Computed values

MgZn2Cl6 [Pmmn] by r2SCAN+rVV10 => mean atomic volume 24.3 Å3/atom
triclinic Ba18Y11IrMo6O54 [P-1, triclinic] by DFT (r2SCAN) => mean atomic volume 15.2 Å3/atom